Simulation summary

* CdPb3Sn2S6 in Pm, No. 6: DFT-LDA (remark: doubtful: it includes the strain energy of another functional's geometry) formation energy referenced to the P21/m phases of Pb2SnS3 and Cd2SnS3 17.82 meV atom⁻¹
* Cd3PbSn2S6 in Pm, No. 6: r²SCAN0 (remark: doubtful: it includes the strain energy of another functional's geometry) formation energy referenced to the P21/m phases of Pb2SnS3 and Cd2SnS3 27.93 meV atom⁻¹
* CdPbSnS3 in Pm: DFT (PBEsol) (remark: doubtful: it includes the strain energy of another functional's geometry) formation energy referenced to the P21/m phases of Pb2SnS3 and Cd2SnS3 32.52 meV atom⁻¹